First-principles data

* amorphous SiO$_{2}$ surface with 1.4 free OH/nm², etch step (*O)3SiF + HCl(g) → (*O)2SiClF + *OH (HCl breaking the Si-O back bond), Si site, starting coordination 1 F (1.58 Å) + 3 O (1.62, 1.64, 1.66 Å), rupture of the 1.66 Å bond, lateral cell area 1.45 nm²: r2SCAN+rVV10 (remark: one patch of a glass that a learned potential made; one site of one small amorphous model; the surface is metastable, as it has a lower form; charges from the smooth valence density) q$_{Bader}$(TS) summed over the atoms from the gas -0.05 e, sum of the Bader charges of the atoms from the gas phase (products adsorbed) -0.09 e